Computed values

Task: estimate the harmonic transition-state theory on optB88-vdW//rev-vdW-DF2 result for the dissociation of adsorbed HCOOH into COOH* and H* on Ir(211) bearing 1.6 hexafluoroacetylacetonate per nm² (1.82 nm² cell, hfac: hexafluoroacetylacetonate) (remark: the same calculation in rev-vdW-DF2 missed its lab check on clean surfaces' barriers; the barrier may be too high, as the path starts above the reactants' lowest state; the path may rise further; any barrier to entering the layer is left out; only an estimate, as no saddle converged).
Answer: log10(s_r) at 300 °C, with s_r the reactive sticking coefficient without blocking by the layer 0.0

Q: What does harmonic transition-state theory on rev-vdW-DF2 give for the reaction Mo(CH2CHCH2)Cp(CO)2* → MoCp(CO)2* + CH2CHCH2* on Mo(110) precovered with 11.4 O per nm² (slab cell with a surface area of 1.75 nm²) (remark: this method missed its lab check on clean surfaces' barriers; the layer has a lower arrangement that the search missed; the layer rearranges into a higher form than its reference, and a lower one may exist; may be too fast, as any rise to the separated fragments isn't counted)?
A: The log10(s_r) at 300 °C, with s_r the reactive sticking coefficient without blocking by the layer is 0.0.